[HSE06] N on Si's site near the interface of SiO2 on Si(001), 1.5 Å into the Si from interface 2, at a site bonded to 2 O + 2 Si (remark: one site in one model; its rebonding leaves an atom further out short of a bond): net spin polarization N↑ − N↓ in charge state -1 = 0.00 μB, closest-neighbor bond length of the N atom, to Si, charge state -1 = 1.760 Å, intrinsic atomic orbital charge, N atom, q = -1 = -1.05 e
[HSE06] Si vacancy near the pseudomorphic Si0.5Ge0.5/Si(001) interface, 7.5 Å into the Si from interface 1, at a site bonded to 4 Si (remark: one site in one model): net spin polarization N↑ − N↓ in charge state +1 = 1 μB, shortest Si–Si internuclear distance across the vacancy with defect charge q = +1 = 3.12 Å, maximum on-site spin moment from Hirshfeld partitioning, on Si, charge state +1 = 0.43 μB
[HSE06] interstitial O near the a-HfO2/a-InGa3Zn2O8 interface, 5.9 Å into the amorphous InGa3Zn2O8 from interface 1, bonded to 1 Ga + 1 O + 1 Zn at charge 0, bonded to 3 Ga at charge -2 (remark: one site in one model; the defect moves or rebonds away from this site; its depth differs with its charge): net spin polarization N↑ − N↓ in charge state -1 = 1 μB, closest-neighbor bond length of the O atom, to Ga, charge state -1 = 1.892 Å, intrinsic atomic orbital charge, O atom, q = -1 = -0.64 e, maximum on-site spin moment from Hirshfeld partitioning, on O, charge state -1 = 0.48 μB
[HSE06] near-interfacial silicon vacancy in a SiO2/Si0.75Ge0.25 heterostructure ((001) orientation, Si0.75Ge0.25 strained in plane to match silicon), 3.5 Å into the Si0.75Ge0.25 from interface 1, at a site bonded to 1 Ge + 3 Si (remark: one site in one model): net spin polarization N↑ − N↓ in charge state -1 = 1 μB, minimum Si-Ge distance across the vacancy (q = -1) = 2.62 Å, maximum on-site spin moment from Hirshfeld partitioning, on Si, charge state -1 = 0.22 μB
[HSE06] an O vacancy with added NH near the interface of monoclinic HfO2(001) on amorphous SiO2, 0.7 Å into the monoclinic HfO2 from interface 1 (remark: one site in one model; the passivant doesn't stay bonded at the defect; the defect moves or rebonds away from this site): net spin polarization N↑ − N↓ in charge state +4 = 2 μB, maximum on-site spin moment from Hirshfeld partitioning, on N, charge state +4 = 0.98 μB
[HSE06] an O vacancy near the interface of amorphous HfO2 on amorphous In2O3, 5.4 Å into the amorphous HfO2 from interface 1, at a site bonded to 2 Hf (remark: one site in one model): net spin polarization N↑ − N↓ in charge state +2 = 0.00 μB, shortest Hf–Hf internuclear distance across the vacancy with defect charge q = +2 = 4.59 Å
[HSE06] As vacancy near the heterointerface of In0.5Ga0.5As grown pseudomorphically on InP(001), 9.6 Å into the In0.5Ga0.5As from interface 2, at a site bonded to 2 Ga + 2 In (remark: one site in one model): net spin polarization N↑ − N↓ in charge state -1 = 0.00 μB, minimum Ga-In distance across the vacancy (q = -1) = 2.83 Å
[HSE06+D3(BJ)] S vacancy with added F near the interface of amorphous HfO2 on monolayer WS2, 1.5 Å into the monolayer WS2 from interface 1 (remark: one site in one model; its depth differs with its charge): net spin polarization N↑ − N↓ in charge state -3 = 0.00 μB, closest-neighbor bond length of the F atom, to Hf, charge state -3 = 1.925 Å, intrinsic atomic orbital charge, F atom, q = -3 = -0.52 e
[HSE06] N-on-O substitutional defect near the amorphous Al2O3/amorphous In3GaZn2O8 heterointerface, 0.2 Å into the amorphous Al2O3 from interface 1, at a site bonded to 3 Al (remark: one site in one model): net spin polarization N↑ − N↓ in charge state +2 = 1 μB, closest-neighbor bond length of the N atom, to O, charge state +2 = 1.386 Å, intrinsic atomic orbital charge, N atom, q = +2 = -0.33 e, maximum on-site spin moment from Hirshfeld partitioning, on N, charge state +2 = 0.65 μB
[HSE06] near-interface C_O after H addition in a stack of amorphous Al2O3 on (001)-oriented bixbyite In2O3, 2.5 Å into the bixbyite In2O3 from interface 1 (remark: one site in one model; the passivant doesn't stay bonded at the defect; its depth differs with its charge): net spin polarization N↑ − N↓ in charge state +4 = 1 μB, maximum on-site spin moment from Hirshfeld partitioning, on In, charge state +4 = 0.32 μB
[HSE06] O vacancy with added 2 H near the interface of Hf0.5Zr0.5O2/SiO2 on Si(001), 0.1 Å into the amorphous Hf0.5Zr0.5O2 from interface 2, the first interface of SiO2 with Hf0.5Zr0.5O2 (remark: one site in one model): net spin polarization N↑ − N↓ in charge state 0 = 0.00 μB
[HSE06] N dangling bond backed by two Si and one Ga, with the N replaced by O, near the Si3N4/polar GaN interfaces, 1.4 Å into the amorphous Si3N4 from interface 1, the Ga face, (0001), of GaN against Si3N4 (remark: one site in one model; the defect moves or rebonds away from this site): net spin polarization N↑ − N↓ in charge state +1 = 1 μB, closest-neighbor bond length of the O atom, to Si, charge state +1 = 1.610 Å, intrinsic atomic orbital charge, O atom, q = +1 = -0.87 e, maximum on-site spin moment from Hirshfeld partitioning, on N, charge state +1 = 0.66 μB
[HSE06] C on O's site with added H near the interface of amorphous HfO2 on amorphous In3GaZn2O8, 2.5 Å into the amorphous In3GaZn2O8 from interface 1 (remark: one site in one model; the passivant doesn't stay bonded at the defect; its depth differs with its charge): net spin polarization N↑ − N↓ in charge state +7 = 0.00 μB
[HSE06] interstitial hydrogen close to the interface of Al2O3 with the (0001) face of 4H-SiC, 2.4 Å into the amorphous Al2O3 from interface 2, the C face, (000-1), of 4H-SiC against Al2O3, bonded to 1 O at charge +1, bonded to 2 Al at charge -1 (remark: one site in one model; the H stays a proton, with its electrons on the stack's own atoms): net spin polarization N↑ − N↓ in charge state 0 = 1 μB, closest-neighbor bond length of the H atom, to O, charge state 0 = 0.989 Å, intrinsic atomic orbital charge, H atom, q = 0 = 0.39 e, maximum on-site spin moment from Hirshfeld partitioning, on Al, charge state 0 = 0.26 μB
[HSE06+D3(BJ)] substitutional Mo on the Al site near the interface of amorphous Al2O3 on monolayer MoS2, 2.3 Å into the amorphous Al2O3 from interface 1, at a site bonded to 4 O (remark: one site in one model): net spin polarization N↑ − N↓ in charge state 0 = 3 μB, closest-neighbor bond length of the Mo atom, to O, charge state 0 = 1.994 Å, intrinsic atomic orbital charge, Mo atom, q = 0 = 1.43 e, maximum on-site spin moment from Hirshfeld partitioning, on Mo, charge state 0 = 2.43 μB
[HSE06] C on Ga's site with added H near the interface of Al2O3 on GaN(0001), 3.3 Å into the GaN from interface 1, the Ga face, (0001), of GaN against Al2O3 (remark: one site in one model; the passivant doesn't stay bonded at the defect): net spin polarization N↑ − N↓ in charge state +4 = 0.00 μB